molybdenum monocarbide (MoC) (P-6m2), Fe hopping between interstitial positions by r²SCAN (remark: not checked against measurements) => migration barrier (within the (001) plane) 1.61 eV, upper bound on the migration barrier (in all three dimensions) 3.48 eV, solution energy at the highest saddle (against bulk Fe) 7.54 eV
molybdenum phosphide (MoP) (P-6m2), Zn diffusion by exchange with a vacancy, replacing molybdenum, with a molybdenum-site vacancy as its partner by PBEsol on r2SCAN geometries (remark: not checked against measurements; a structure wasn't relaxed in its final electronic state; a saddle isn't fully relaxed; activation energies built on it missed their lab check) => migration barrier (within the (001) plane) 3.98 eV, upper bound on the migration barrier (in all three dimensions) 5.72 eV, top of the highest hop in which the guest moves (above the lowest guest-vacancy pair) 3.98 eV
diffusion of the pair of substitutional Al and a vacancy on Co sites in bulk fluorite CoSi2 by r²SCAN (remark: not checked against measurements; the defect's lowest form includes an antisite, and might come apart; a path might leave an antisite behind; may depend on the cell's width) => migration barrier 2.70 eV
rhodium silicide (RhSi) (Pnma), Fe hopping between interstitial positions, cell setting with b < a < c by optB86b-vdW on r2SCAN geometries (remark: not checked against measurements) => migration barrier (along [010]) 1.61 eV, migration barrier (within the (100) plane) 2.02 eV, migration barrier (in all three dimensions) 2.25 eV, solution energy at the highest saddle (against bulk Fe) 3.58 eV
diffusion of the substitutional Mn–V_Al complex along the [1-10]-axis Σ3 (111) symmetric tilt grain boundary of IrAl (CsCl type) by RPBE (remark: not checked against measurements) => migration barrier (along [1-10]) 1.18 eV, migration barrier (along [11-2]) 1.18 eV, migration barrier in the easiest direction minus the bulk's -1.60 eV, migration barrier in the easiest direction minus the bulk's, plus the segregation energy 0.04 eV
tungsten disilicide (WSi2) (I4/mmm), W_Si-V_Si pair by RPBE (remark: the same calculation in r2SCAN missed its lab check on diffusion in compounds; a lower path may exist; uses lower magnetic states in which it wasn't relaxed) => migration barrier (along c) 3.11 eV
(011) twin-boundary diffusion of the O vacancy in monoclinic HfO2, net charge +2 e by DD-PBE0 (remark: the same calculation in r2SCAN missed its lab check; no finite-size charge correction; the two grains differ in potential) => migration barrier (along [100]) 1.84 eV, migration barrier (in the plane, perpendicular to [100]) 1.89 eV, migration barrier in the easiest direction minus the bulk's 1.01 eV
rhodium aluminide (RhAl) (Pm-3m), W diffusion by exchange with a vacancy, replacing rhodium, with a rhodium-site vacancy as its partner by r²SCAN (remark: not checked against measurements; activation energies built on it missed their lab check) => migration barrier (in all three dimensions) 3.76 eV, top of the highest hop in which the guest moves (above the lowest guest-vacancy pair) 3.76 eV
trinickel silicide (Ni3Si) (Pm-3m), Ir hopping between interstitial positions by PBEsol on r2SCAN geometries (remark: not checked against measurements) => migration barrier (within the (100) plane) 1.38 eV, migration barrier (in all three dimensions) 1.46 eV, solution energy at the highest saddle (against bulk Ir) 5.40 eV
zirconium disilicide (ZrSi2) (Cmcm), Mg diffusion by exchange with a vacancy, on Si's site, paired with a Si vacancy, axes c < a < b by r²SCAN (remark: not checked against measurements; activation energies built on it missed their lab check) => migration barrier (along [001]) 1.21 eV, upper bound on the migration barrier (within the (010) plane) 1.24 eV, upper bound on the migration barrier (in all three dimensions) 2.15 eV, top of the highest hop in which the guest moves (above the lowest guest-vacancy pair) 0.44 eV
niobium metal (Nb) (Im-3m), Ag hopping between interstitial positions by optB86b-vdW on r2SCAN geometries (remark: not checked against measurements; activation energies built on it missed their lab check) => migration barrier (in all three dimensions) 0.19 eV
titanium disilicide (TiSi2) (Fddd), Bi diffusion by exchange with a vacancy, on the Si sublattice, in a pair with one Si vacancy, cell setting with a < b < c by optB86b-vdW on r2SCAN geometries (remark: not checked against measurements; activation energies built on it missed their lab check) => migration barrier (within the (001) plane) 1.16 eV, upper bound on the migration barrier (in all three dimensions) 1.17 eV, top of the highest hop in which the guest moves (above the lowest guest-vacancy pair) 0.75 eV
diffusion of the pair of substitutional S and a vacancy on Sc sites along the Σ5 (210)[001] symmetric tilt grain boundary in L12 Al3Sc by r²SCAN (remark: not checked against measurements; a path might leave an antisite behind; may depend on the cell's width; a lower path may exist) => migration barrier (along [001]) 1.70 eV, migration barrier in the easiest direction minus the bulk's -1.52 eV, migration barrier in the easiest direction minus the bulk's, plus the segregation energy -2.84 eV
titanium mononitride (TiN) (Fm-3m), Re hopping between interstitial positions by optB86b-vdW on r2SCAN geometries (remark: not checked against measurements) => migration barrier (in all three dimensions) 1.28 eV, solution energy at the highest saddle (against bulk Re) 12.13 eV
MoN (Pnma), Pt migration by the interstitial mechanism, axes b < c < a by PBEsol on r2SCAN geometries (remark: not checked against measurements; the perfect host can distort, which makes this less sure) => migration barrier (along [010]) 3.05 eV, migration barrier (within the (100) plane) 3.41 eV, upper bound on the migration barrier (in all three dimensions) 3.87 eV, solution energy at the highest saddle (against bulk Pt) 10.93 eV, energy of the true interstitial above the lowest form, where it takes a host atom's site 1.49 eV, migration barrier as a true interstitial, never resting on a host atom's site 2.41 eV
diffusion of the Si vacancy along the coincidence interface of B20 CoSi(001) with Ta-terminated WC-type TaN(0001), coincidence-site match of 8:21 surface cells, θ = 0°, TaN strain -0.5%, -1.5% by r²SCAN (remark: this method missed its lab check; an idealized interface; the host has moments that may be an artifact; not relaxed in its magnetic state; r2SCAN probably overstates its magnetism; the interface was relaxed in a higher electronic state) => migration barrier (along [100]) 2.02 eV, migration barrier (along [010]) 2.02 eV, migration barrier in the easiest direction minus the bulk's 0.95 eV, migration barrier in the easiest direction minus the bulk's, plus the segregation energy -0.58 eV